DFT results

[PBEsol] InAlO3 (indium aluminum oxide) (R3m): ε(0) = 10
[revTPSS] Pt2Ir2SiGe3 (Pm): ΔEf = -0.5 eV per atom
[r2SCAN] SiGe (P3m1): average volume per atom = 21 Å³/atom
[PBEsol] Mo-Mn-Pt compound Mo3Mn3Pt2 (P-6m2): average volume per atom = 14 Å³/atom
[PBEsol] 33R-SiC, +1.5% [11-20] uniaxial strain: E_strained − E_unstrained = 3.251 meV per atom, uniaxial stress (+ tensile, − compressive) = 6.699 GPa
[MACE-MPA-0 (machine-learned potential)] CoNiGeSi (Pm), +1% uniaxial strain along [001]: E_strained − E_unstrained = 0.378 meV per atom, uniaxial stress (+ tensile, − compressive) = 0.982 GPa
[PBEsol] Ga (I-43d), +0.8% [111] uniaxial strain: DOS near EF (about ±0.2 eV) = 0.400 states/eV per atom, E_strained − E_unstrained = 0.045 meV per atom, uniaxial stress (+ tensile, − compressive) = 0.227 GPa
[PBEsol] ScAlIn2O6 (scandium aluminum indium oxide) (R3), (10-10) biaxial strain, ε∥ = +2.4%, ε⊥ = 0 (remark: doubtful): direction-averaged hole mass mh (harmonic mean) = 2.180 m_e